Computed values

Formula; Symmetry; System; Functional; Result
CuAgAl2C2O2Cl8; P1; -1.5% uniaxial strain along [010]; DD-RSH-CAM; calculated band gap 8.32 eV
monoclinic MnGe2I6; C2/m; -; r2SCAN+rVV10; mean electron effective mass 1.32 electron masses